{"formula": "β-Si3N4(0001) with 6.0 NH2/nm² and 6.0 NH/nm², then 5.3 HCl/nm² added", "case": "one impact of a neutral 25 eV Ar atom, polar angle 0°, aim 0.1 Å from highest Si, trajectory clearing an H at 4.1 Å above the top by 1.22 Å and an H at 3.1 Å above the top by 0.33 Å, T_slab = 0 K", "xc": "r²SCAN molecular dynamics", "remark": "not checked against measurements; one trajectory, not a mean", "polar emission angle of reflected argon, measured from the target normal [degrees]": 24, "lab-frame scattering angle of reflected Ar w.r.t. its incident direction [degrees]": 156}